Calculated properties

According to r2SCAN+rVV10, a top In atom (originally bonded to 6 F) carrying 2 OH (the surface has 2 F fewer) on (01-12) InF3 (1.17 nm^2 surface supercell) has a Bader charge of the In atom of 2.16 e, a Σq_Bader over the ligands of -1.25 e, a displacement of the In atom away from the surface of -0.03 Å, a shortest surface bond of the In atom of 2.09 Å and a number of bonds anchoring the indium atom to the surface that remain of 4.